Simulation summary

formula  case  functional  remark  E_seg relative to a substitutional site in bulk Cu (negative if bound) [eV]
Ag at the Σ11 (332)[1-10] symmetric tilt grain boundary in fcc Cu  substituting for Cu 3.6 Å from the boundary plane, one solute atom per 1.20 nm²  DFT (r2SCAN)  this method missed its lab check  -0.24